DFT results

LiBiF4 (space group I41/a), (101) surface, 14.3 Å film | SevenNet-0 (machine-learned potential) | E_surf: 0.55 J m⁻²
(001) Zr2BN surface (space group Cmcm), 6.4 Å film | hybrid DFT (HSE06) (remark: doubtful: it includes the strain energy of another functional's geometry) | E_surf: 2.67 J m⁻²
(001) ScHfAg surface (space group Pnma), 12.1 Å film | WC (remark: doubtful: it includes the strain energy of another functional's geometry) | E_surf: 2.18 J m⁻²
NbRhNi (space group Amm2), (100) surface, 5.8 Å film | DFT (r2SCAN) | E_surf: 2.48 J m⁻²
(010) RbTlCdSe2 surface (space group C2/m), 6.6 Å film | DFT (PBEsol) | E_surf: 0.30 J m⁻²
(001) TiVSi4 surface (space group C2/m), 7.1 Å film | DFT (PBEsol) | E_surf: 1.57 J m⁻²
(010) AgCoF4 surface (space group Cmmm), 7.2 Å film | PBEsol+U (remark: not the ground state; doubtful: it includes the strain energy of another functional's geometry) | E_surf: 0.25 J m⁻²
La4CSe3 (space group P2/c), (010) surface, 8.4 Å film | BLYP (remark: doubtful: it includes the strain energy of another functional's geometry) | E_surf: 0.55 J m⁻²
(11-20) SrPtZn surface (space group P-6m2), 4.3 Å film | hybrid DFT (HSE06) (remark: doubtful: it includes the strain energy of another functional's geometry) | E_surf: 0.74 J m⁻²
(100) Pt2CuAl surface (space group I4/mmm), 6.0 Å film | DFT (r2SCAN) | E_surf: 2.00 J m⁻²
(0001) Cu3In surface (space group P6_3/mmc), 4.3 Å film | hybrid DFT (HSE06) (remark: doubtful: it includes the strain energy of another functional's geometry) | E_surf: 0.91 J m⁻²
Pt5Pd4 (space group Immm), (001) surface, 11.7 Å film | DFT (r2SCAN) | E_surf: 1.95 J m⁻²
K2GeF6 (space group Fm-3m), (110) surface, 5.8 Å film | DFT (PBEsol) | E_surf: 0.15 J m⁻²
(001) Tl2ReCl2Br4 surface (space group C2/m), 17.7 Å film | DFT (r2SCAN) (remark: not the ground state) | E_surf: 0.08 J m⁻²
(10-10) LiSnS2 surface (space group R-3m), 6.5 Å film | r²SCAN+D3(BJ)-ATM | E_surf: 0.46 J m⁻²
(010) Ga3Al2As3Sb2 surface (space group Cm), 4.1 Å film | DFT (PBEsol) | E_surf: 0.54 J m⁻²
TiAlNb2C4 (space group C2/m), (010) surface, 4.6 Å film | r²SCAN+SOC | E_surf: 3.44 J m⁻²
(001) InRhO3 perovskite surface, 7.9 Å film | DFT (PBEsol) | E_surf: 1.60 J m⁻²
(11-20) Mn4AlSnC2 surface (space group P-6m2), 7.3 Å film | HISS (remark: not the ground state; doubtful: it includes the strain energy of another functional's geometry) | E_surf: 1.16 J m⁻²
(110) HgZnO2 surface (space group I-42d), 7.0 Å film | DFT (r2SCAN) | E_surf: 0.54 J m⁻²
(010) ScTi2N2 surface (space group Immm), 8.2 Å film | MS1 (remark: doubtful: it includes the strain energy of another functional's geometry) | E_surf: 1.78 J m⁻²
(001) Pd3AsSe surface (space group C2/m), 6.4 Å film | hybrid DFT (HSE06) (remark: doubtful: it includes the strain energy of another functional's geometry) | E_surf: 0.27 J m⁻²
NiPS (space group P21/c), (110) surface, 7.7 Å film | r²SCAN+rVV10 | E_surf: 1.10 J m⁻²
Sr3Cu2Ga7 (space group C2/m), (100) surface, 13.7 Å film | r²SCAN+rVV10 (remark: doubtful) | E_surf: 0.92 J m⁻²